1. LaMn4O10B3 (space group Cm, #8): r2SCAN+U energy above hull 40 meV/atom, density 4.45 g/cm³